At the r2SCAN on HSE06 geometries level, C on O's site next to F on O's site in monoclinic ZrO2 [P21/c] (charge 0, spin 1/2, on the O site with 4 Zr at a mean 2.21 Å and the O site with 3 Zr at a mean 2.09 Å, about C1 symmetry, nucleus: O with 4 Zr at 2.14 to 2.30 Å, 2.75 Å from the atom with the most spin) (remark: this charge is never the stable one; in a test radical the isotropic part was over 25% off the all-electron value) shows an isotropic ¹⁷O hyperfine coupling a of -15.1 MHz and an axial ¹⁷O hyperfine coupling b (A∥ = a + 2b) of -6.38 MHz. According to r²SCAN, an O atom (bonded to 2 In and 2 Ga; to 1 In and 2 Ga without the defect; 2.87 Å from the defect) at interstitial H (charge -1; as a hydroxyl; nearest metals Ga at 2.3 Å, In at 2.5 Å, In at 2.5 Å, In at 2.8 Å and Ga at 3.1 Å) in a-InGaO (In:Ga = 1:2) (remark: not checked against measurements; a learned potential made the glass; metals trap two of the electrons, and in HSE06 such forms are almost never as stable as charge +1; includes a lasting rearrangement of the glass; without the cell's charged background, about 0.2 eV higher per unit of positive charge; with the core hole its sign may differ) has an initial-state O 1s binding-energy shift (relative to its element's mean in the defect-free film) of -0.20 eV and an initial-state O 1s binding-energy shift (relative to the same atom without the defect) of -0.02 eV. According to r2SCAN-D4//ωB97X-D3(BJ), gaseous VCl3(NHtBu)⁻ (triplet, anion of: (tert-butylamido)trichlorovanadium) (remark: the singlet is spin-contaminated, so the true gap is probably about twice this) has an electronic energy of the singlet relative to the triplet of 0.61 eV. At the HISS level, the complex formed by an Al atom occupying a Si lattice site and a Si-on-N antisite defect (Al_Si–Si_N) in β-Si3N4 (on the N site with 3 Si neighbours at a mean 1.73 Å, net spin 0 μB at charge +2 and 1 μB at charge +1) (remark: it has rearranged away from the named sites; one charge is never the lowest (negative U); such values missed their lab check) shows a vertical emission energy if radiative (electron capture at charge +2) of 2.63 eV, a vertical photoionization energy (electron release from charge +1) of 6.28 eV, a vertical emission energy if radiative (hole capture at charge +1) of 0.34 eV and a vertical photoionization energy (hole release from charge +2) of 3.99 eV. According to r2SCAN+rVV10//rev-vdW-DF2, Al(acac)(CH3)2(a) = Al(acac)(CH3)(a) + CH3(a) on Cu(111) (acac: acetylacetonate) (remark: this method puts whole depositions too far uphill) has a reaction energy (each species adsorbed separately) of -0.39 eV. According to one-shot HSE06 on r2SCAN+rVV10 orbitals and geometries, a vacuum-separated HfO2 (101) slab containing 5 cation planes and constructed from the tetragonal structure (space group P42/nmc) (indexed on a 3.6 × 3.6 × 5.2 Å cell, with 1 NH3 taken up on each face per 45 Å² cell) (remark: not checked against measurements; the bare film is only metastable; it may have no barrier to the lower form; only metastable) has an energy change from the bare film (per NH3 taken up, negative if favorable) of -1.218 eV. According to r²SCAN, an O atom (bonded to 1 In, 1 Ga and 2 Zn; 3.21 Å from the defect) at an O vacancy holding one H (charge -1; as H on metal; the missing O was bonded to 1 In, 1 Ga and 2 Zn; nearest metals Ga at 2.0 Å, Zn at 2.1 Å, Zn at 2.1 Å, In at 2.5 Å and Ga at 3.3 Å) in amorphous phase of In-Ga-Zn-O with 3:1:2 cation stoichiometry (remark: not checked against measurements; a learned potential made the glass; it may ionize in a larger cell; metals trap two of the electrons, and in HSE06 such forms are almost never as stable as charge +1; without the cell's charged background, about 0.2 eV higher per unit of positive charge; with the core hole its sign may differ) has an initial-state O 1s binding-energy shift (relative to its element's mean in the defect-free film) of 0.45 eV and an initial-state O 1s binding-energy shift (relative to the same atom without the defect) of -0.01 eV. At the rev-vdW-DF2 level, a Nb monomer on bare TaC(100) (remark: the same calculation in r2SCAN+rVV10 missed its lab check on metal adatoms) shows an adsorption energy from the free atom (negative if bound) of -4.848 eV. At the HSE06 ΔSCF on r2SCAN+rVV10 geometries level, a surface Si atom (bonded to 3 Si, and to F of the adsorbate; 2.0 Å below the adsorbate-free surface's top heavy atom) beside reacted XeF2 (split into Xe (with no bond to the surface), CH3F (with CH3 from the slab, with no bond to the surface) and F (on Si)) on Si(111), with one CH3 on each top Si atom (coverage 0.87 per nm²) (remark: its lab check passed, but had no case like this; other products may be lower) shows a core-level Si 2p3/2 binding energy (from the vacuum level of the adsorbate-free surface, calibrated to one measured line) of 104.32 eV and a core-level Si 2p3/2 binding-energy shift (relative to the substrate's own line) of 1.18 eV. According to r2SCAN+rVV10, AFE Pbca ZrO2 containing substitutional N (3.12% of anion sites) and compensating O vacancies (1.56% of O sites) (clamped to the polar phase's (111) plane at +2% biaxial strain, in its own lowest orientation, Zr32O61N2 cell) (remark: not checked against measurements) has a shortest edge of the pseudocubic cell of 5.087 Å, a middle edge of the pseudocubic cell of 5.149 Å and a longest edge of the pseudocubic cell of 5.298 Å. At the RPBE//rev-vdW-DF2 level, SiHF3* → SiF3* + H* on Rh(100) (remark: it probably has a faster way to split; no saddle was found on the path; the reactant is unbound in this method, so this means little; the top lies below the separated reactants or products) shows an energy of the proposed path's top above the adsorbed reactant of -0.04 eV. At the r²SCAN level, an O atom (bonded to 2 Ga and 1 Zn; 4.00 Å from the defect) at interstitial H (charge -1; as H on metal; nearest metals Zn at 1.6 Å, Zn at 1.7 Å, Ga at 3.0 Å, Ga at 3.1 Å and Zn at 3.6 Å) in amorphous phase of In-Ga-Zn-O with 1:1:4 cation stoichiometry (remark: such values missed their lab check; a learned potential made the glass; usually not the lowest form at this charge) shows a quadrupole coupling C_Q of ¹⁷O of 5.60 MHz and a field-gradient asymmetry η of 0.03. According to r²SCAN, a freestanding 1.9 nm (10-10) film of Pt2Al3 [P-3m1] (16 atomic layers, both faces Al-terminated, 300 K, current along [0001]) (remark: not checked against measurements) has a ballistic conductance per width of 6.17 G₀/nm, a ballistic conductance per cross-sectional area of 0.252 ×10¹⁵ S/m², a ratio to the bulk's ballistic conductance per area of 0.787 and a ratio to the bulk's conductivity (at the same constant relaxation time) of 0.644. At the rev-vdW-DF2//r2SCAN+rVV10 level, hexafluoroacetylacetone (enol) adsorbed on hydroxylated wurtzite ZnO(0001), with 5.6 bridging OH per nm² (coverage 0.92 per nm², intact) (remark: not checked against measurements; the slab has an unscreened polarization field; a bond of the surface opens) shows an adsorption energy (negative if bound) of -2.05 eV. According to HSE06 band edges on the r2SCAN+rVV10 line-up, a short-circuited CoSi2(001)/Hf0.5Zr0.5O2(001)/CoSi2(001) capacitor with a ferroelectric Pca2_1 film and Si-terminated electrodes (8 cation planes thick, ordered alloy, fluorite-type CoSi2 strained to fit the film, abrupt single-domain model, polarization counted from cubic fluorite, with 1/2 O added and 1/2 H added for each outermost cation at its top interface, polarized away from the top interface) (remark: this method missed its lab check; the electrode is strained by up to 5.1%; an electrode reconstructed) has an electron barrier (interface that the polarization points away from) of 2.86 eV, an electron barrier (interface that the polarization points toward) of 2.02 eV, a hole barrier (interface that the polarization points away from) of 2.89 eV and a hole barrier (interface that the polarization points toward) of 3.73 eV. At the HSE06 on r2SCAN geometries level, an O atom (bonded to 3 In and 1 Zn; 3.33 Å from the defect) at interstitial H (charge -1; as H on metal; nearest metals Zn at 1.6 Å, In at 1.9 Å, In at 3.0 Å, In at 3.4 Å and In at 3.5 Å) in amorphous phase of In-Ga-Zn-O with 3:1:1 cation stoichiometry (remark: such values missed their lab check; a learned potential made the glass; usually not the lowest form at this charge) shows a quadrupole coupling C_Q of ¹⁷O of 2.60 MHz. According to harmonic transition-state theory on RPBE//rev-vdW-DF2, the reaction Ru(Me-amd)2(CO)2* → Ru(Me-amd)2(CO)* + CO* on Al-terminated RuAl(100) precovered with 4.3 C2H5 per nm² (1.61 nm² cell, Me-amd: N,N'-dimethylacetamidinate) (remark: may be too fast, as any rise to the separated fragments isn't counted) has a log10 of the reaction probability per collision from the gas (300 °C, if the layer doesn't block it) of -60.7. According to r2SCAN+rVV10, the reaction Si-N + H2 → Si-H + H-N of one molecule with one Si-N bond in amorphous phase of Hf2Si2O5N2 (at one 1.68 Å bond picked for a low transition state, with the attacked Si bonded to 2 O and 2 N, and the leaving N to 2 Si and 1 Hf at angles of 121° and 128° to the bond) (remark: this method missed its lab check on reaction energies; a learned potential made the glass; other bonds change too; the search is unsure in glasses with a metal; the attacked bond doesn't fully break) has a free energy of reaction (each gas at 1 bar, 25 °C) of 0.91 eV, a free energy of reaction (each gas at 1 bar, 400 °C) of 1.41 eV and a free energy of reaction (each gas at 1 bar, 900 °C) of 2.09 eV. According to PBE0-D3(BJ) on r2SCAN+rVV10 geometries, the reaction Ta-N + H2S → Ta-SH + H-N of one molecule with one Ta-N bond in amorphous Ta3N5 (at one 2.09 Å bond picked as typical, with the attacked Ta bonded to 5 N, and the leaving N to 4 Ta at angles of 97°, 99° and 148° to the bond) (remark: barely checked against measurements; a learned potential made the glass; other bonds change too; probably about 0.2 eV too low, to judge by coupled cluster on molecules; the search is unsure in glasses with a metal; the attacked bond doesn't fully break) has a transition-state energy (relative to the free gas and the empty glass) of 1.51 eV and an activation barrier (from the molecule's lowest state beside the bond) of 0.35 eV. At the LAK with a full core hole on r2SCAN geometries level, an O atom (neighbours Zn at 2.01 Å (which has 4 O), Zn at 2.02 Å (4 O), In at 2.17 Å (5 O), In at 2.36 Å (5 O); 2.58 Å from the defect) at an O vacancy (charge +2; the missing O was bonded to 2 In and 2 Zn; nearest metals In at 2.4 Å, In at 2.5 Å, Zn at 2.5 Å, Zn at 2.9 Å and Zn at 2.9 Å) in amorphous In-Zn oxide (In:Zn = 1:3) (remark: such values missed their lab check; a learned potential made the glass) shows a shift of the onset of the O K-edge absorption (relative to the same atom without the defect) of -0.31 eV and a shift of the centroid of the O K-edge absorption (relative to the same atom without the defect) of -0.26 eV. According to ωB97X-D3(BJ), gaseous TiCpCl2I has a dipole moment of 4.74 D. At the TASK level, a Ge vacancy defect near the (001) Ge/HfO2 interface (1.8 Å into the Ge from interface 1, the upper (001) face of Ge against HfO2, at a site bonded to 4 Ge) (remark: one site in one model; one charge is only metastable; includes a wider rearrangement of the stack; not converged with the cell's size; the same calculation in HSE06 missed its lab check) shows a transition level above valence band of Ge (+1/0) of 1.81 eV, a transition level above valence band of Ge (-2/-3) of 1.55 eV, a transition level above valence band of Ge (-2/-4) of 1.37 eV and a transition level above valence band of Ge (-3/-4) of 1.18 eV. According to LAK on r2SCAN geometries, an O atom (bonded to 1 In and 2 Ga; 3.52 Å from the defect) at interstitial H (charge +1; as a hydroxyl; nearest metals Ga at 2.4 Å, Ga at 2.4 Å, Zn at 2.6 Å, Zn at 2.7 Å and In at 2.8 Å) in amorphous phase of In-Ga-Zn-O with 1:2:1 cation stoichiometry (remark: such values missed their lab check; a learned potential made the glass) has a quadrupole coupling C_Q of ¹⁷O of 5.09 MHz. At the r2SCAN+rVV10 level, cation-codoped polar orthorhombic Hf0.5Zr0.5O2 containing Al (9.38% of cation sites) and V (9.38% of cation sites) (stress-free, one quasi-random Hf13Zr13Al3V3O64 cell, single domain, axis 1 the long one and 3 along the polarization as counted from fluorite) (remark: functionals disagree widely) shows a clamped-ion piezoelectric constant e33 of 0.49 C/m² and an internal-strain part of the piezoelectric constant e33 of -2.17 C/m². At the RPBE on r2SCAN geometries level, an Al atom occupying a N lattice site (Al_N) in Ta4N3 [I4/mmm] (vacancy-ordered rock-salt structure, the lowest of the inequivalent sites) (remark: not checked against measurements) shows a solution energy (against bulk Al and N2) of 6.81 eV. At the RPBE//rev-vdW-DF2 level, dissociation of adsorbed SiH3Cl into SiH2Cl* and H* on Si-terminated CoSi2(111) bearing 1.3 ⁱPr-amd per nm² (1.49 nm² cell, iPr-amd: N,N'-diisopropylacetamidinate) (remark: DFT didn't follow the whole path) shows a reverse activation barrier from the separately adsorbed products of 1.35 eV. According to rev-vdW-DF2//r2SCAN+rVV10, the ligand transfer F* + SiCl2(CH3)2 → Cl* + SiFCl(CH3)2, which hands Cl to a top Pb atom (originally bonded to 7 F) on β-PbF2(111) surface (1.35 nm² cell) (remark: not checked against measurements; may include a rearrangement of the surface) has a reaction energy (from the separated reactants to the separated products) of -0.31 eV. According to binary-encounter-Bethe (BEB) theory on G0W0 levels//ωB97X-D3(BJ), gaseous AlCl2(OPh) (name: dichloro(phenoxo)aluminium) (remark: not checked against measurements) has an electron energy at the peak of the ionization cross section of 72 eV. At the optB86b-vdW on r2SCAN geometries level, Nb migration by the vacancy mechanism in TiSi [Pnma] (on Ti's site, paired with a vacancy of Ti, axes b < c < a) (remark: not checked against measurements; activation energies built on it missed their lab check) shows a migration barrier (along [010]) of 3.75 eV, a upper bound on the migration barrier (in all three dimensions) of 4.24 eV and a top of the highest hop in which the guest moves (above the lowest guest-vacancy pair) of 3.75 eV. According to HSE06 on r2SCAN geometries, a Zn atom (bonded to 4 O; 2.93 Å from the defect) at an O vacancy holding one H (charge +1; as H on metal; the missing O was bonded to 4 Zn; nearest metals Zn at 1.6 Å, Zn at 2.0 Å, Zn at 2.1 Å, Zn at 2.9 Å and Zn at 3.5 Å) in a-GaZnO (Ga:Zn = 1:5) (remark: such values missed their lab check; a learned potential made the glass) has a quadrupole coupling C_Q of ⁶⁷Zn of 23.7 MHz. At the harmonic transition-state theory on rev-vdW-DF2 level, the decomposition of chemisorbed or physisorbed Hf(NH)Cl3 to surface-bound Hf(NH)Cl2 and Cl on Hf/N-terminated HfN(100) (remark: this method missed its lab check on barriers) shows a log10 of the forward rate constant in s⁻¹ (200 °C) of 3.6, a log10 of the forward rate constant in s⁻¹ (300 °C) of 5.2, a log10 of the forward rate constant in s⁻¹ (400 °C) of 6.4 and a log10 of the backward rate constant in s⁻¹ (300 °C, per site at unit coverages) of 11.2. At the B3LYP-D4/C-PCM level, the second intermediate in the aqueous cleavage of the Si-O bond of Si(NH2)3-OSiH3 (a cluster model of silicon oxynitride) by two HF (3 further explicit waters, etchant at 1 mol/L, its parts already together, associative path; at this point: adduct) shows a Si-O distance (bond to the leaving group) of 1.642 Å, a Si-F distance (new bond) of 1.651 Å and an angle between the new bond and the bond to the leaving group of 115 degrees.